First-principles data

crystal	space group	system	functional	remark	surface formation energy [J m⁻²]
MgCd2Se2Te	P3m1	(11-20)-oriented surface, 8.7 Å thin film	PBEsol	-	0.32
MgYPt4Al2	R-3m	(11-20)-oriented surface, 6.4 Å thin film	r2SCAN+D3(BJ)-ATM	doubtful: it includes the strain energy of another functional's geometry	1.65
MgMnF4	C2/c	(010) surface, 10.8 Å film	PET-OMat-S (machine-learned potential)	-	0.36
Na2CdSTe	P3m1	(11-20)-oriented surface, 11.4 Å thin film	MS-PBEl	doubtful: it includes the strain energy of another functional's geometry	0.30